DFT results

1. alpha-calcium digermanide: LDA elastic Debye temperature 338.1 K
2. Ag₂ZnSnS₄ (AZTS) (space group Pmn2₁, #31): PBEsol elastic Debye temperature 233.4 K
3. Al₃P₂As (space group Imm2, #44), on the lattice of Ga3P2As: PBEsol elastic Debye temperature 468.5 K
4. SnSi₅Ge₆ (space group Pm, #6): PET-OMAD-S (machine-learned potential) elastic Debye temperature 352.5 K
5. NbTaMo₂ intermetallic (space group Fm-3m, #225): PBEsol elastic Debye temperature 365.8 K
6. In3ScAl2N6 (space group P31m): r2SCAN elastic Debye temperature 500.9 K
7. Te (tellurium) (space group Pm-3m, #221): SevenNet-0 (machine-learned potential) elastic Debye temperature 105.3 K; vs lab value: Te (trigonal, P3121): Debye temperature = 153 K
8. Pb₂HfTiO₆ (lead hafnium titanium oxide) (space group R3m, #160): PBEsol elastic Debye temperature 310.5 K
9. InAgO (indium silver oxide) (space group C2/c, #15): PBEsol elastic Debye temperature 141.3 K
10. In₂GaP₂As (space group Imm2, #44): MACE-MPA-0 (machine-learned potential) elastic Debye temperature 282.1 K
11. YGa₂ intermetallic (space group P6/mmm, #191): PBE elastic Debye temperature 345.5 K
12. Ga₄P₂AsSb (space group Cm, #8): GFN1-xTB (tight binding) elastic Debye temperature 299.1 K
13. ScAlO₃ (scandium orthoaluminate) (space group R3c, #161): PBEsol elastic Debye temperature 779.8 K
14. Al2AsSb (space group C222): PET-OMat-S (machine-learned potential) elastic Debye temperature 325.6 K
15. WC (tungsten monocarbide) (space group P6₃mc, #186): PBE elastic Debye temperature 323.5 K; vs lab value: WC (P-6m2): Debye temperature = 453 K
16. Cu3Au-type Ni₃Mn: PBEsol elastic Debye temperature 518.6 K